Simulation summary

rock salt ZnO with Sn on 2.08% of the cation sites and compensating vacancies on 2.08% of the cation sites, stress-free, one quasi-random Zn46SnO48 cell by r2SCAN+rVV10 => average effective coordination number of Zn 5.9, average bond distance of Zn to its bonded neighbors 2.126 Å, average effective coordination number of Sn 6.0, average bond distance of Sn to its bonded neighbors 2.057 Å, average effective coordination number of O 5.8, average bond distance of O to its bonded neighbors 2.125 Å
cubic rocksalt (B1) ZnO with sodium and indium substituting 4.17% and 4.17% of the cations, respectively, stress-free, one quasi-random Zn44Na2In2O48 cell by r2SCAN+rVV10 => average effective coordination number of Zn 5.9, average bond distance of Zn to its bonded neighbors 2.129 Å, average effective coordination number of In 6.0, average bond distance of In to its bonded neighbors 2.160 Å, average effective coordination number of Na 6.0, average bond distance of Na to its bonded neighbors 2.269 Å
wurtzite ZnS with Cd on 41.7% of the cation sites, stress-free, one quasi-random Zn28Cd20S48 cell by r2SCAN+rVV10 => average effective coordination number of Zn 4.0, average bond distance of Zn to its bonded neighbors 2.343 Å, average effective coordination number of Cd 4.0, average bond distance of Cd to its bonded neighbors 2.514 Å, average effective coordination number of S 3.9, average bond distance of S to its bonded neighbors 2.399 Å
layered hexagonal Zn0.67Mg0.33O (layers constrained to be planar) doped with 4.17% Li on the cation sublattice and charge-compensated by 2.08% vacancies on the O sublattice, stress-free, one quasi-random Zn30Mg16Li2O47 cell by r2SCAN+rVV10 => average effective coordination number of Zn 4.6, average bond distance of Zn to its bonded neighbors 2.032 Å, average effective coordination number of Mg 4.7, average bond distance of Mg to its bonded neighbors 2.025 Å, average effective coordination number of Li 3.5, average bond distance of Li to its bonded neighbors 1.985 Å
rock salt ZnO with Hf on 2.08% of the cation sites and compensating vacancies on 2.08% of the cation sites, stress-free, one quasi-random Zn46HfO48 cell by r2SCAN+rVV10 => average effective coordination number of Zn 5.9, average bond distance of Zn to its bonded neighbors 2.125 Å, average effective coordination number of Hf 6.0, average bond distance of Hf to its bonded neighbors 2.080 Å, average effective coordination number of O 5.8, average bond distance of O to its bonded neighbors 2.125 Å
Ca-substituted Zn0.67Mg0.33O in the rocksalt structure (Ca cation-site fraction 8.33%), stress-free, one quasi-random Zn28Mg16Ca4O48 cell by r2SCAN+rVV10 => average effective coordination number of Zn 5.9, average bond distance of Zn to its bonded neighbors 2.136 Å, average effective coordination number of Mg 5.9, average bond distance of Mg to its bonded neighbors 2.111 Å, average effective coordination number of Ca 6.0, average bond distance of Ca to its bonded neighbors 2.254 Å